Q: What does DFT-HSE06 give for a pair made of an interstitial nitrogen atom and an interstitial hydrogen atom in monoclinic hafnium dioxide (P2_1/c) (charge +1, spin 1/2, about C1 symmetry, nucleus: O with 4 Hf at 2.15 to 2.27 Å, 2.58 Å from the atom with the most spin) (remark: this charge is never the stable one)?
A: The ¹⁷O HFC principal value A_ii (lowest in magnitude) is -9.93 MHz, the ¹⁷O principal hyperfine coupling constant (middle by magnitude) is -10.0 MHz, the principal component of A(¹⁷O) with the largest absolute value is -29.4 MHz and the core-polarisation term of the isotropic ¹⁷O HFCC is 5.07 MHz.